First-principles data

A C atom (in C12H30N4W; bonded to 3 H and N; one of 4 alike) of reacted W(NtBu)2(NMe2)2 (split into C10H24N3W (on N and Ta) and C2H6N (on Ta)) on clean c-TaN(100) with a distorted structure (areal coverage of 0.65 per square nanometer) was studied in PBEsol ΔSCF on r2SCAN+rVV10 geometries (remark: its lab check passed, but had no case like this; the thin slab distorts; the surface is metastable, as it has a lower form; the slab is probably too thin, so it may be 0.4 eV off; other products may be lower), where its BE(C 1s) relative to the Fermi edge with single-line experimental calibration equals 285.73 eV.
Within r2SCAN ΔSCF on r2SCAN+rVV10 geometries, a C atom (in C4H12HfN2; bonded to 3 H and N; one of 4 alike) of the adsorbed product of the step Hf(NMe2)3* → Hf(NMe2)2* + NMe2* (earlier: Hf(NMe2)4 dissociates at its bond to NMe2) on bare non-crystalline InGaZnO₄ (areal coverage of 0.86 per square nanometer) (remark: its lab check passed, but had no case like this; one small patch, and a learned potential made the glass; the product may have lower forms) is found to have a C 1s binding energy (referenced to the vacuum level of the adsorbate-free surface, calibrated to one measured line) of 291.09 eV.
Within r2SCAN ΔSCF on r2SCAN+rVV10 geometries, a C atom (in C2H6Pt; bonded to 3 H and Pt, and to Ni of the surface) of reacted Pt(MeCp)Me3 (split into C2H6Pt (on Ni and Si), C6H7 (on Ni and Si) and CH3 (on Si)) on clean (010) face of orthorhombic NiSi (Pnma, shortest axis b) (areal coverage of 0.89 per square nanometer) (remark: its lab check passed, but had no case like this; the thin slab distorts; the surface is metastable, as it has a lower form; other products may be lower) is found to have a BE(C 1s) relative to the Fermi edge with single-line experimental calibration of 283.37 eV.
Within HSE06 ΔSCF on r2SCAN+rVV10 geometries, a C atom (in C5H12CuSi; bonded to 3 H and Si; one of 3 alike) of the adsorbed product of the step O-H* + Cu(hfac)(vtms) → O-Cu(vtms)* + Hhfac (vtms = vinyltrimethylsilane) on hydroxylated monoclinic HfO2(-111), with 2.3 terminal OH and 2.3 bridging OH per nm² (coverage 0.76 per nm²) (remark: its lab check passed, but had no case like this; the product may have lower forms) is found to have a C 1s binding energy (referenced to the vacuum level of the adsorbate-free surface, calibrated to one measured line) of 289.51 eV.